Simulation summary

crystal	space group	case	functional	calculated widest gap in the density of states around EF [eV]	calculated HOMO-LUMO gap [eV]
Y2GaInN4	#166	neutral In on the Ga site (In_Ga), 32-atom cell	PBE0@PBE	3.488	3.488